Calculated properties

At the DFT (r2SCAN) level, zircon-type scandium(III) phosphate in I41/amd, no. 141 (at 300 K) shows a median phonon mean free path for heat conduction of 29 nm, a median phonon group velocity (heat-carrying modes) of 4.5 km/s and a τ_median of heat-conducting phonons of 5.8 ps.

According to r2SCAN with spin–orbit coupling, electrons in the conduction band of CuAl2AsSe2 in I-4m2, no. 119 has a maximum PF/τ at room temperature with a Seebeck coefficient of at least 100 μV/K in magnitude of 1.9 ×10¹⁰ W/(m K² s), a maximum PF/τ at 600 K with a Seebeck coefficient of at least 100 μV/K in magnitude of 9.5 ×10¹⁰ W/(m K² s) and a maximum PF/τ at 900 K with a Seebeck coefficient of at least 100 μV/K in magnitude of 36 ×10¹⁰ W/(m K² s).